DFT results

Within r²SCAN, Pd8Sn2B (Immm) is found to have a reflectance (450 nm) of 52 %, a reflectance (550 nm) of 56 %, a reflectance (633 nm) of 58 % and a reflectance (650 nm) of 59 %.
CaAg3Au2 (C2/m, No. 12) was studied in r²SCAN, where its reflectance (450 nm) equals 65 %, its reflectance (550 nm) equals 75 %, its reflectance (633 nm) equals 77 % and its reflectance (650 nm) equals 77 %.
Within r²SCAN, Pd4AlSi (Pnma, No. 62) is found to have a reflectance (450 nm) of 49 %, a reflectance (550 nm) of 54 %, a reflectance (633 nm) of 53 % and a reflectance (650 nm) of 53 %.
ordered Mg0.5Zn1.5IrGe (P3m1, No. 156) was studied in r²SCAN, where its reflectance (450 nm) equals 51 %, its reflectance (550 nm) equals 47 %, its reflectance (633 nm) equals 45 % and its reflectance (650 nm) equals 46 %.
HfGeTe (P4/nmm, No. 129) was studied in r2SCAN+rVV10, where its reflectance (450 nm) equals 43 %, its reflectance (550 nm) equals 37 %, its reflectance (633 nm) equals 34 % and its reflectance (650 nm) equals 33 %.
Pd4AuSb (C2/m) was studied in r²SCAN, where its reflectance (450 nm) equals 53 %, its reflectance (550 nm) equals 59 %, its reflectance (633 nm) equals 64 % and its reflectance (650 nm) equals 64 %.
Zr4InC2S (P-6m2) was studied in r²SCAN, where its reflectance (450 nm) equals 41 %, its reflectance (550 nm) equals 46 %, its reflectance (633 nm) equals 49 % and its reflectance (650 nm) equals 50 %.
Y2Au8Ga (Immm, No. 71) was studied in r²SCAN, where its reflectance (450 nm) equals 57 %, its reflectance (550 nm) equals 63 %, its reflectance (633 nm) equals 65 % and its reflectance (650 nm) equals 65 %.